Simulation summary

We ran r2SCAN-L on Mn substituting for Nb in rhombohedral KNbO3 (R3m) (1 in 7) (remark: doubtful: it includes the strain energy of another functional's geometry) and found that its ΔE_sub is 5.83 eV. We ran mBEEF on substitutional boron on the carbon site (B_C) (next to 6 Ti) in rhombohedral Ti₂Mo₂C₃ (R3̄m, no. 166) (on 1 of 12 sublattice sites) (remark: doubtful: it includes the strain energy of another functional's geometry) and found that its ΔE_sub is 1.32 eV. When substitutional niobium on the tungsten site (Nb_W) in tetragonal Ta₃W₂ (I4/mmm, no. 139) (on 1 of 10 sublattice sites) is calculated with DFT-LDA (remark: doubtful: it includes the strain energy of another functional's geometry), the ΔE_sub is 0.28 eV. When substitutional tellurium on the antimony site (Te_Sb) (site 2 of 2) in orthorhombic Ba₃Sb₂O (Pbam, no. 55) (on 1 of 16 sublattice sites) is calculated with GGA-PBEsol, the ΔE_sub is -0.67 eV. When substitutional zinc on the iron site (Zn_Fe) in tetragonal Ta₄FeP (P4/mcc, no. 124) (on 1 of 4 sublattice sites) is calculated with r2SCAN+rVV10, the ΔE_sub is 0.06 eV. We ran HSE on N substituting for O (next to 1 Ga and 2 Ta) in GaTaO4 (Cmmm) (1 in 16) and found that its ΔE_sub is 4.97 eV. We ran DFT-LDA on substitutional germanium on the phosphorus site (Ge_P) (site 7 of 7) in rhombohedral In₄Ga₃P₇ (R3m, no. 160) (on 1 of 21 sublattice sites) (remark: doubtful: it includes the strain energy of another functional's geometry) and found that its ΔE_sub is 1.29 eV. We ran DFT-LDA on substitutional indium on the silicon site (In_Si) in scheelite-type zirconium orthosilicate (on 1 of 10 sublattice sites) (remark: doubtful: it includes the strain energy of another functional's geometry) and found that its ΔE_sub is 6.67 eV. When substitutional scandium on the zirconium site (Sc_Zr) in cubic ZrNbCo₄ (F4̄3m, no. 216) (on 1 of 4 sublattice sites) is calculated with GGA-PBEsol, the ΔE_sub is 0.03 eV. We ran r²SCAN on substitutional strontium on the barium site (Sr_Ba) in orthorhombic BaPtPdAl₂ (Cmme, no. 67) (on 1 of 6 sublattice sites) and found that its ΔE_sub is -0.44 eV. When substitutional oxygen on the nitrogen site (O_N) in anti-ReO3-type trisodium nitride (on 1 of 8 sublattice sites) is calculated with r²SCAN, the ΔE_sub is -4.57 eV. When substitutional yttrium on the lanthanum site (Y_La) in cubic CaLa₃Bi₄ (Pm3̄m, no. 221) (on 1 of 12 sublattice sites) is calculated with SOGGA (remark: doubtful: it includes the strain energy of another functional's geometry), the ΔE_sub is 0.23 eV. We ran MACE-MPA-0 (machine-learned potential) on Hf substituting for Zr in ZrTaV2Ge2 (P4mm) (1 in 4) and found that its ΔE_sub is 0.16 eV. We ran HSE on substitutional gold on the palladium site (Au_Pd) (site 1 of 4) in triclinic Ti₂NbPd₈ (P1̄, no. 2) (on 1 of 24 sublattice sites) (remark: doubtful: it includes the strain energy of another functional's geometry) and found that its ΔE_sub is 0.41 eV. We ran r²SCAN on Fe substituting for Ag (3-fold site) in Ag5Pb2O6 (P-31m) (1 in 10) and found that its ΔE_sub is -1.77 eV. When substitutional iodine on the selenium site (I_Se) (next to 2 Mn) in orthorhombic CsGdMnSe₃ (Cmcm, no. 63) (on 1 of 18 sublattice sites) is calculated with r²SCAN (remark: not the ground state), the ΔE_sub is 1.56 eV.